Calculated properties

We ran DD-r2SCANH with spin-orbit coupling on Hg3GeO4 (P1) and found that its theoretical E<sub>gap</sub> is 3.3 eV. We ran HSE06 hybrid DFT on ferroelectric lithium tantalate and found that its theoretical E<sub>gap</sub> is 5.4 eV. As measured, it has a band gap of 4.7 eV. We ran HSE06 hybrid DFT on PbSe<sub>2</sub> (lead diselenide) (R-3m, no. 166) and found that its theoretical E<sub>gap</sub> is 0.0 eV. When SrO3 (Aea2) is calculated with HSE06 hybrid DFT, the theoretical E<sub>gap</sub> is 4.5 eV. We ran r2SCANh on BaCa3La2Sb2O12 (P1) and found that its theoretical E<sub>gap</sub> is 5.6 eV. We ran HSE06 hybrid DFT on GaCa<sub>3</sub>As<sub>3</sub> (Pnma, no. 62) and found that its theoretical E<sub>gap</sub> is 1.0 eV. When SnHfO<sub>4</sub> (Cmmm, no. 65) is calculated with r2SCANh, the theoretical E<sub>gap</sub> is 4.0 eV. When MgCaSrP<sub>2</sub> (Cmc2<sub>1</sub>, no. 36) (start: r²SCAN) is calculated with GW (G0W0@r2SCAN), the theoretical E<sub>gap</sub> is 2.2 eV. When Rb<sub>2</sub>As<sub>3</sub> (Fmmm, no. 69) is calculated with HSE06 hybrid DFT, the theoretical E<sub>gap</sub> is 1.0 eV. We ran DD-r2SCANH with spin-orbit coupling on LiNbN2 (Pnma) and found that its theoretical E<sub>gap</sub> is 2.1 eV. When CdZnSb2 (P212121) is calculated with HSE06 hybrid DFT, the theoretical E<sub>gap</sub> is 0.5 eV. When Ti3GeO8 (C222) is calculated with HSE06 hybrid DFT, the theoretical E<sub>gap</sub> is 4.0 eV. We ran HSE06 hybrid DFT on InVO<sub>8</sub>Se<sub>2</sub> (Pm, no. 6) and found that its theoretical E<sub>gap</sub> is 3.2 eV. We ran HSE06 hybrid DFT on In<sub>2</sub>SrAs<sub>2</sub> (P6<sub>3</sub>/mmc, no. 194) and found that its theoretical E<sub>gap</sub> is 0.2 eV. When Pb<sub>4</sub>Zr<sub>3</sub>TiO<sub>12</sub> (PZT 75/25) (Pm, no. 6) is calculated with r2SCANh, the theoretical E<sub>gap</sub> is 4.0 eV. When Zn<sub>2</sub>SrAs<sub>2</sub> (P-3m1, no. 164) is calculated with r2SCAN meta-GGA, the theoretical E<sub>gap</sub> is 0.7 eV.